Calculations on orthorhombic La2AlCd (Cmmm) with DFT (r2SCAN) yield an atomic volume of 29.0 A^3/atom.
Calculations on tetragonal Cs2PbClBr5 (I4mm) with DFT (LDA) yield an atomic volume of 32.2 A^3/atom.